Calculations on a Na_i center in quartz (SiO2) (space group P3221) (N↑ − N↓ equivalent to 1 μB at q = 0 and 0 μB at q = -1, higher-lying local minimum at q = -1) with DD-r²SCAN + one-dimensional multiphonon theory with HSE06 coupling (remark: one charge is never the lowest (negative U); one vibration describes it poorly; near or past the s-wave limit, so it only shows fast capture; such values missed their lab check badly, and real capture can be far faster) yield an electron trapping cross-section at 300 K, direct multiphonon mechanism, trap charge 0 before capture of 8e-13 cm².

Calculations on the etch step Br2(g) → Br (on 1 O) + Br (on 1 Ti) (Br2 breaking its Br-Br bond) on bare anatase TiO2(101) (1.16 nm² cell) with r²SCAN+rVV10 yield a slab HOMO energy vs. vacuum before the reaction step of -7.85 eV, an E_LUMO (slab, before reaction, vs. vacuum) of -4.97 eV and a transition-state shift in the cell's outward dipole moment, referenced to the surface before the step of -0.27 e Å.